First-principles data

Within DFT (r2SCAN), an Ag<sub>Hg</sub> center (next to 4 S) in Hg<sub>3</sub>Zn<sub>5</sub>S<sub>3</sub>Se<sub>5</sub> [P3m1, No. 156] (on 1 of 9 sublattice sites) is found to have a cell parameter a of 4.036 Å, a c-axis lattice parameter of 26.91 Å, a mean dopant-site bond length (CN = 4) of 2.503 Å and a relative variation of the volume per atom of -0.647 %.
Within hybrid DFT (HSE06), a Mn<sub>Sc</sub> center in monoclinic wolframite scandium niobate (on 1 of 4 sublattice sites) is found to have a cell parameter a of 4.774 Å, a unit-cell parameter b of 5.679 Å, a c-axis lattice parameter of 5.040 Å, a mean dopant-site bond length (CN = 6) of 2.040 Å and a relative variation of the volume per atom of -1.514 %.
Within DFT (r2SCAN), Zr2InAl [P4/mmm] is found to have a cell parameter a of 3.074 Å and a c-axis lattice parameter of 8.707 Å.
A Cl<sub>Te</sub> center (next to 1 Hg and 3 Zn) in BeHg<sub>3</sub>Zn<sub>2</sub>Te<sub>6</sub> [Cm, No. 8] (on 1 of 18 sublattice sites) was studied in DFT (r2SCAN), where its cell parameter a equals 16.33 Å, its unit-cell parameter b equals 4.405 Å, its c-axis lattice parameter equals 10.67 Å, its mean dopant-site bond length (CN = 4) equals 2.840 Å and its relative variation of the volume per atom equals 0.427 %.